DFT results

r²SCAN run on alpha-SrMnO₃ (#194), (10-10) facet finished: ionisation energy = 4.50 eV
r²SCAN run on HfRuTe (#216), (110) facet finished: ionisation energy = 3.84 eV
r²SCAN run on LiCuGa₂S₄ (#121), (102) facet finished: ionisation energy = 5.61 eV
r²SCAN run on TlSrPb₂SnV₃O₁₂ (#2), (001) facet finished: ionisation energy = 6.46 eV
r2SCAN+rVV10 run on LiMg₂InTe₄ (#121), (102) facet finished: ionisation energy = 5.68 eV
r2SCAN+rVV10 run on Cu2WTe4 (P-421c), (001) surface finished: ionisation energy = 4.76 eV
r²SCAN run on Mg₃Ti₄GeO₁₂ (#148), (0001) facet finished: ionisation energy = 6.60 eV
r²SCAN run on Sr₉Ti₄O₁₇ (#139), (001) facet finished: ionisation energy = 4.04 eV
r2SCAN+rVV10 run on Sr₃PbSe₄ (#139), (100) facet finished: ionisation energy = 4.40 eV
r2SCAN+rVV10 run on Cs₂S (#140), (211) facet finished: ionisation energy = 2.30 eV
r²SCAN run on LiBC (#64), (100) facet finished: ionisation energy = 2.12 eV
r2SCAN+rVV10 run on CaSnTeSe (#123), (110) facet finished: ionisation energy = 4.12 eV
r2SCAN+U run on CuAlBO4 (Pnma), (010) surface finished: ionisation energy = 5.65 eV
r²SCAN run on CuBe₂P₂N₅ (#36), (100) facet finished: ionisation energy = 4.60 eV
r2SCAN+rVV10 run on 6H-SiC (#186), (11-20) facet finished: ionisation energy = 5.63 eV [expt.: SiC (cubic, F-43m): ionisation energy 7 eV (photoemission threshold)]
r²SCAN run on double perovskite Sr₂AlTaO₆ (#225), (311) facet finished: ionisation energy = 5.15 eV
r2SCAN+rVV10 run on Cd₆ZnSb₂Te₄ (#5), (10-6) facet finished: ionisation energy = 5.07 eV
r2SCAN+D4 run on BiICl₄ (#15), (010) facet finished: ionisation energy = 7.11 eV
r2SCAN+rVV10 run on Ge2WN4 (P63/mmc), (0001) surface finished: ionisation energy = 5.21 eV
r2SCAN+rVV10 run on SrMgS₂ (#166), (10-14) facet finished: ionisation energy = 4.97 eV
r²SCAN run on La₆WO₁₂ (#148), (21-31) facet finished: ionisation energy = 5.49 eV
r²SCAN run on Bi2MgO6 (P-31m), (0001) surface finished: ionisation energy = 8.91 eV
r²SCAN run on YCuF₄ (#88), (112) facet finished: ionisation energy = 4.23 eV
r2SCAN+rVV10 run on ScSbO₄ (#13), (101) facet finished: ionisation energy = 7.40 eV